DFT results

Cs₂PtF₄Cl₂ (space group I4/mmm, no. 139), uniaxial [001] strain of -2%; r²SCAN+SOC; volume 22.7 Å³ per atom
Cr₂Co (space group Fd3̄m, no. 227), -0.5% equibiaxial strain in (111); r2SCAN meta-GGA; volume 11.2 Å³ per atom